{"formula": "Ca4Zn3In (100)", "sg": "I4/mmm", "case": "slab thickness = 13.0 Å", "xc": "DFT (r2SCAN)", "work function φ [eV]": 3.17}
{"formula": "Sr2Cu", "case": "thin (110)-oriented layer, ~8 Å thick, outermost Cu replaced by Au", "xc": "DFT (r2SCAN)", "work function φ [eV]": 2.61}
{"formula": "Sc6PAs5 (010)", "sg": "C2/m", "case": "slab thickness = 11.4 Å", "xc": "r2SCAN+D3(BJ)", "work function φ [eV]": 4.26}
{"formula": "Mg2IrZn2 (001)", "sg": "C2/c", "case": "slab thickness = 9.9 Å", "xc": "r2SCAN-L", "work function φ [eV]": 3.92}